Computed values

PBE0-D3(BJ) on r2SCAN+rVV10 geometries predicts that the reaction Zr-O + H2O → Zr-OH + H-O of one molecule with one Zr-O bond in amorphous ZrSiO4 (at one 1.99 Å bond picked as typical, with the attacked Zr bonded to 8 O, and the leaving O to 1 Si and 1 Zr at an angle of 160° to the bond) (remark: a learned potential made the glass) has a calculated Γ-point band gap of the cell before the molecule is introduced of 6.26 eV and a calculated supercell band gap at Γ with the unreacted molecule nearby of 6.33 eV. r2SCAN+rVV10 predicts that the reaction Hf-N + H2O → Hf-OH + H-N of one molecule with one Hf-N bond in amorphous Hf2Si2O5N2 (at one 2.08 Å bond picked as typical, with the attacked Hf bonded to 5 O and 2 N, and the leaving N to 1 Si and 2 Hf at angles of 106° and 122° to the bond) (remark: a learned potential made the glass) has a calculated Γ-point band gap of the cell before the molecule is introduced of 3.65 eV and a calculated supercell band gap at Γ with the unreacted molecule nearby of 3.62 eV. PBE0-D3(BJ) on r2SCAN+rVV10 geometries predicts that the reaction Si-N + HCl → Si-Cl + H-N of one molecule with one Si-N bond in non-crystalline Si3N4 (at one 1.74 Å bond picked for a low transition state, with the attacked Si bonded to 4 N, and the leaving N to 3 Si at angles of 91° and 124° to the bond) (remark: a learned potential made the glass) has a calculated Γ-point band gap of the cell before the molecule is introduced of 5.20 eV. PBE0-D3(BJ) on r2SCAN+rVV10 geometries gives the reaction Zr-O + H2O → Zr-OH + H-O of one molecule with one Zr-O bond in amorphous Zr2Al2O7 (at one 2.18 Å bond picked for a low transition state, with the attacked Zr bonded to 6 O, and the leaving O to 3 Zr at angles of 104° and 133° to the bond) (remark: a learned potential made the glass) a calculated Γ-point band gap of the cell before the molecule is introduced of 5.81 eV and a calculated supercell band gap at Γ with the unreacted molecule nearby of 5.88 eV. PBE0-D3(BJ) on r2SCAN+rVV10 geometries gives the reaction Si-C + HF → Si-F + H-C of one molecule with one Si-C bond in non-crystalline SiCN hydrogenated to 21 at.% H (cell formula Si46N32C26H28) (at one 1.88 Å bond picked as typical, with the attacked Si bonded to 4 C, and the leaving C to 1 H and 3 Si at angles of 92°, 113° and 137° to the bond) (remark: the glass is a bond-switching model; this glass's gap and easiest reactions may be those of defects) a calculated Γ-point band gap of the cell before the molecule is introduced of 4.64 eV, a calculated supercell band gap at Γ with the unreacted molecule nearby of 4.62 eV and a calculated cell bandgap at the Γ point after the reaction of 4.58 eV. PBE0-D3(BJ) on r2SCAN+rVV10 geometries predicts that the reaction Si-N + HF → Si-F + H-N of one molecule with one Si-N bond in Si44N62H26 model of a-SiN:H with 20% hydrogen content (at one 1.76 Å bond picked as typical, with the attacked Si bonded to 4 N, and the leaving N to 3 Si at angles of 120° and 122° to the bond) (remark: the glass is a bond-switching model) has a calculated Γ-point band gap of the cell before the molecule is introduced of 6.19 eV and a calculated supercell band gap at Γ with the unreacted molecule nearby of 6.14 eV. PBE0-D3(BJ) on r2SCAN+rVV10 geometries predicts that the reaction Zn-O + H2O → Zn-OH + H-O of one molecule with one Zn-O bond in amorphous InGaZnO4 (at one 2.06 Å bond picked as typical, with the attacked Zn bonded to 5 O, and the leaving O to 1 Ga, 1 Zn and 2 In at angles of 95°, 104° and 125° to the bond) (remark: a learned potential made the glass; the molecule falls apart with no barrier) has a calculated cell bandgap at the Γ point after the reaction of 3.12 eV. r2SCAN+rVV10 predicts that the reaction Si-O + HBr → Si-Br + H-O of one molecule with one Si-O bond in organosilicate glass (SiCOH) with CH2 as a quarter of its bridges (modelled as Si32C16O48H32) (at one 1.62 Å bond picked as typical, with the attacked Si bonded to 4 O, and the leaving O to 2 Si at an angle of 144° to the bond) (remark: the glass is a bond-switching model; the attacked bond doesn't fully break) has a calculated transition-state band gap at Γ of 4.78 eV and a calculated cell bandgap at the Γ point after the reaction of 5.32 eV. r2SCAN+rVV10 gives the reaction Ti-O + H2 → Ti-H + H-O of one molecule with one Ti-O bond in non-crystalline TiO2 (at one 1.83 Å bond picked for a low transition state, with the attacked Ti bonded to 6 O, and the leaving O to 2 Ti at an angle of 146° to the bond) (remark: a learned potential made the glass; reducing the cations instead may be far more favourable; the attacked bond doesn't fully break) a calculated cell bandgap at the Γ point after the reaction of 2.57 eV. PBE0-D3(BJ) on r2SCAN+rVV10 geometries predicts that the reaction Si-CH3 + HCl → Si-Cl + CH4 of one molecule with one Si-CH3 bond in hydrogenated amorphous silicon carbide (SiC:H) with 42% H (modelled as Si40C44H60) (at one 1.89 Å bond picked for a low product, with the attacked Si bonded to 4 C, and the leaving C to 3 H and 1 Si at angles of 104°, 109° and 122° to the bond) (remark: the glass is a bond-switching model) has a calculated Γ-point band gap of the cell before the molecule is introduced of 4.32 eV, a calculated supercell band gap at Γ with the unreacted molecule nearby of 4.34 eV and a calculated cell bandgap at the Γ point after the reaction of 4.33 eV. PBE0-D3(BJ) on r2SCAN+rVV10 geometries gives the reaction B-N + H2O → B-OH + H-N of one molecule with one B-N bond in amorphous SiBCN with 8 at.% H (Si28B24N54C8H10 model) (at one 1.46 Å bond picked for a low transition state, with the attacked B bonded to 2 N and 1 C, and the leaving N to 1 B and 2 Si at angles of 109° and 114° to the bond) (remark: the glass is a bond-switching model; this glass's gap and easiest reactions may be those of defects) a calculated Γ-point band gap of the cell before the molecule is introduced of 4.09 eV and a calculated supercell band gap at Γ with the unreacted molecule nearby of 4.11 eV. PBE0-D3(BJ) on r2SCAN+rVV10 geometries gives the reaction Si-Si + H2O → Si-OH + H-Si of one molecule with one Si-Si bond in a-Si:H with C_H = 10 at.% (simulation cell: H12Si108) (at one 2.43 Å bond picked for a low transition state and for a low product, with the attacked Si bonded to 4 Si, and the leaving Si to 4 Si at angles of 62°, 91° and 119° to the bond) (remark: a learned potential made the glass) a calculated Γ-point band gap of the cell before the molecule is introduced of 2.23 eV, a calculated supercell band gap at Γ with the unreacted molecule nearby of 2.24 eV and a calculated cell bandgap at the Γ point after the reaction of 2.24 eV. r2SCAN+rVV10 gives the reaction Si-O + HF → Si-F + H-O of one molecule with one Si-O bond in densified amorphous SiO2 (at one 1.63 Å bond picked as typical, with the attacked Si bonded to 4 O, and the leaving O to 2 Si at an angle of 131° to the bond) (remark: the glass is a bond-switching model) a calculated Γ-point band gap of the cell before the molecule is introduced of 6.13 eV, a calculated supercell band gap at Γ with the unreacted molecule nearby of 6.13 eV and a calculated cell bandgap at the Γ point after the reaction of 6.10 eV. PBE0-D3(BJ) on r2SCAN+rVV10 geometries predicts that the reaction Ge-S + HF → Ge-F + H-S of one molecule with one Ge-S bond in non-crystalline GeS2 (at one 2.35 Å bond picked for a low transition state, with the attacked Ge bonded to 2 S, and the leaving S to 2 Ge at an angle of 83° to the bond) (remark: a learned potential made the glass; the attacked bond doesn't fully break) has a calculated transition-state band gap at Γ of 3.35 eV and a calculated cell bandgap at the Γ point after the reaction of 3.36 eV. r2SCAN+rVV10 gives the reaction P-O + NH3 → P-NH2 + H-O of one molecule with one P-O bond in P-doped silica glass (PSG, atomic P/Si = 1/8, Si32P4O74 supercell) (at one 1.58 Å bond picked for a low product, with the attacked P bonded to 4 O, and the leaving O to 1 P and 1 Si at an angle of 147° to the bond) (remark: the glass is a bond-switching model) a calculated Γ-point band gap of the cell before the molecule is introduced of 5.85 eV, a calculated supercell band gap at Γ with the unreacted molecule nearby of 5.81 eV and a calculated cell bandgap at the Γ point after the reaction of 5.73 eV. PBE0-D3(BJ) on r2SCAN+rVV10 geometries predicts that the reaction Si-N + H2O → Si-OH + H-N of one molecule with one Si-N bond in hydrogenated amorphous silicon carbonitride (SiCN:H) with 39% H (modelled as Si36N22C28H54) (at one 1.72 Å bond picked as typical, with the attacked Si bonded to 4 N, and the leaving N to 3 Si at angles of 120° and 127° to the bond) (remark: the glass is a bond-switching model; the attacked bond doesn't fully break) has a calculated transition-state band gap at Γ of 5.46 eV and a calculated cell bandgap at the Γ point after the reaction of 5.49 eV. PBE0-D3(BJ) on r2SCAN+rVV10 geometries gives the reaction P-O + H2 → P-H + H-O of one molecule with one P-O bond in BPSG (Si28B6P4O75 model, Si:B:P = 14:3:2) (at one 1.56 Å bond picked as typical, with the attacked P bonded to 4 O, and the leaving O to 1 P and 1 Si at an angle of 147° to the bond) (remark: the glass is a bond-switching model; the highest of 2 saddles; the H passes by way of another atom; a higher saddle may lie on the way) a calculated transition-state band gap at Γ of 6.57 eV. PBE0-D3(BJ) on r2SCAN+rVV10 geometries gives the reaction Si-O + HF → Si-F + H-O of one molecule with one Si-O bond in amorphous MgSiO3 (at one 1.59 Å bond picked for a low transition state, with the attacked Si bonded to 4 O, and the leaving O to 1 Si and 2 Mg at angles of 90° and 135° to the bond) (remark: a learned potential made the glass) a calculated Γ-point band gap of the cell before the molecule is introduced of 6.06 eV and a calculated supercell band gap at Γ with the unreacted molecule nearby of 5.96 eV. PBE0-D3(BJ) on r2SCAN+rVV10 geometries gives the reaction Hf-O + HF → Hf-F + H-O of one molecule with one Hf-O bond in amorphous HfAl2O5 (at one 2.29 Å bond picked as typical, with the attacked Hf bonded to 7 O, and the leaving O to 3 Hf at angles of 94° and 103° to the bond) (remark: a learned potential made the glass) a calculated Γ-point band gap of the cell before the molecule is introduced of 6.43 eV. PBE0-D3(BJ) on r2SCAN+rVV10 geometries gives the reaction Si-O + HF → Si-F + H-O of one molecule with one Si-O bond in amorphous silicon oxycarbide with 9% C and no H (modelled as Si42C10O64) (at one 1.6 Å bond picked as typical, with the attacked Si bonded to 3 O and 1 C, and the leaving O to 2 Si at an angle of 131° to the bond) (remark: the glass is a bond-switching model; the attacked bond doesn't fully break; a higher saddle may lie on the way) a calculated transition-state band gap at Γ of 6.61 eV. PBE0-D3(BJ) on r2SCAN+rVV10 geometries gives the reaction Si-CH3 + HF → Si-F + CH4 of one molecule with one Si-CH3 bond in porous organosilicate glass (SiCOH) with two methyl groups to three Si (modelled as Si27C18O45H54) (at one 1.83 Å bond picked as typical, with the attacked Si bonded to 3 O and 1 C, and the leaving C to 3 H and 1 Si at angles of 110°, 110° and 112° to the bond) (remark: the glass is a bond-switching model) a calculated Γ-point band gap of the cell before the molecule is introduced of 7.82 eV, a calculated supercell band gap at Γ with the unreacted molecule nearby of 7.87 eV, a calculated transition-state band gap at Γ of 7.78 eV and a calculated cell bandgap at the Γ point after the reaction of 7.87 eV. PBE0-D3(BJ) on r2SCAN+rVV10 geometries gives the reaction Zr-O + H2O → Zr-OH + H-O of one molecule with one Zr-O bond in non-crystalline ZrO2 (at one 1.96 Å bond picked for a low product, with the attacked Zr bonded to 6 O, and the leaving O to 2 Zr at an angle of 146° to the bond) (remark: a learned potential made the glass; the attacked bond doesn't fully break) a calculated transition-state band gap at Γ of 6.04 eV and a calculated cell bandgap at the Γ point after the reaction of 5.92 eV. r2SCAN+rVV10 predicts that the reaction Si-O + H2 → Si-H + H-O of one molecule with one Si-O bond in amorphous SiOCN with 11% H (modelled as Si40O40N18C10H14) (at one 1.68 Å bond picked for a low transition state, with the attacked Si bonded to 2 O, 1 N and 1 C, and the leaving O to 2 Si at an angle of 153° to the bond) (remark: the glass is a bond-switching model) has a calculated Γ-point band gap of the cell before the molecule is introduced of 4.68 eV, a calculated supercell band gap at Γ with the unreacted molecule nearby of 4.77 eV, a calculated transition-state band gap at Γ of 4.75 eV and a calculated cell bandgap at the Γ point after the reaction of 4.70 eV. PBE0-D3(BJ) on r2SCAN+rVV10 geometries gives the reaction Y-O + HF → Y-F + H-O of one molecule with one Y-O bond in non-crystalline Y2Si2O7 (at one 2.44 Å bond picked as typical, with the attacked Y bonded to 7 O, and the leaving O to 1 Si and 2 Y at angles of 102° and 136° to the bond) (remark: a learned potential made the glass) a calculated Γ-point band gap of the cell before the molecule is introduced of 6.63 eV. PBE0-D3(BJ) on r2SCAN+rVV10 geometries predicts that the reaction Si-N + H2O → Si-OH + H-N of one molecule with one Si-N bond in non-crystalline Si4O5N2 (at one 1.73 Å bond picked as typical, with the attacked Si bonded to 2 O and 2 N, and the leaving N to 3 Si at angles of 107° and 129° to the bond) (remark: a learned potential made the glass; the attacked bond doesn't fully break) has a calculated transition-state band gap at Γ of 6.62 eV and a calculated cell bandgap at the Γ point after the reaction of 6.57 eV. PBE0-D3(BJ) on r2SCAN+rVV10 geometries gives the reaction Al-N + H2O → Al-OH + H-N of one molecule with one Al-N bond in non-crystalline AlN (at one 1.86 Å bond picked for a low product, with the attacked Al bonded to 4 N, and the leaving N to 4 Al at angles of 94°, 101° and 139° to the bond) (remark: a learned potential made the glass) a calculated Γ-point band gap of the cell before the molecule is introduced of 4.45 eV. PBE0-D3(BJ) on r2SCAN+rVV10 geometries gives the reaction Hf-O + HCl → Hf-Cl + H-O of one molecule with one Hf-O bond in non-crystalline HfO2 (at one 2.12 Å bond picked as typical, with the attacked Hf bonded to 6 O, and the leaving O to 4 Hf at angles of 89°, 102° and 137° to the bond) (remark: a learned potential made the glass; the molecule falls apart with no barrier) a calculated cell bandgap at the Γ point after the reaction of 5.94 eV. r2SCAN+rVV10 predicts that the reaction Si-O + H2O → Si-OH + H-O of one molecule with one Si-O bond in amorphous SiOₓ with x = 1.5 (modelled as Si44O66) (at one 1.64 Å bond picked for a low transition state, with the attacked Si bonded to 3 O and 1 Si, and the leaving O to 2 Si at an angle of 141° to the bond) (remark: the glass is a bond-switching model) has a calculated Γ-point band gap of the cell before the molecule is introduced of 3.02 eV, a calculated supercell band gap at Γ with the unreacted molecule nearby of 3.05 eV, a calculated transition-state band gap at Γ of 3.03 eV and a calculated cell bandgap at the Γ point after the reaction of 3.03 eV. PBE0-D3(BJ) on r2SCAN+rVV10 geometries predicts that the reaction Mg-O + H2O → Mg-OH + H-O of one molecule with one Mg-O bond in amorphous CaMgSi2O6 (at one 2.1 Å bond picked for a low transition state, with the attacked Mg bonded to 4 O, and the leaving O to 1 Si, 1 Mg and 2 Ca at angles of 92°, 97° and 110° to the bond) (remark: a learned potential made the glass; the molecule falls apart with next to no barrier) has a calculated cell bandgap at the Γ point after the reaction of 6.73 eV. PBE0-D3(BJ) on r2SCAN+rVV10 geometries predicts that the reaction Si-N + H2 → Si-H + H-N of one molecule with one Si-N bond in non-crystalline Si2N2O (at one 1.77 Å bond picked for a low transition state, with the attacked Si bonded to 4 N, and the leaving N to 3 Si at angles of 120° and 132° to the bond) (remark: a learned potential made the glass; the highest of 2 saddles) has a calculated transition-state band gap at Γ of 5.52 eV. r2SCAN+rVV10 predicts that the reaction Al-O + HF → Al-F + H-O of one molecule with one Al-O bond in non-crystalline Al2O3 (at one 1.68 Å bond picked for a low product, with the attacked Al bonded to 4 O, and the leaving O to 2 Al at an angle of 125° to the bond) (remark: a learned potential made the glass; the molecule falls apart with no barrier; the attacked bond doesn't fully break) has a calculated cell bandgap at the Γ point after the reaction of 4.47 eV. r2SCAN+rVV10 gives the reaction Si-O + H2 → Si-H + H-O of one molecule with one Si-O bond in amorphous SiO2 with one OH group per six Si atoms (Si36O75H6 model) (at one 1.64 Å bond picked for a low transition state, with the attacked Si bonded to 4 O, and the leaving O to 2 Si at an angle of 120° to the bond) (remark: the glass is a bond-switching model) a calculated Γ-point band gap of the cell before the molecule is introduced of 6.12 eV, a calculated supercell band gap at Γ with the unreacted molecule nearby of 6.10 eV, a calculated transition-state band gap at Γ of 5.95 eV and a calculated cell bandgap at the Γ point after the reaction of 5.98 eV.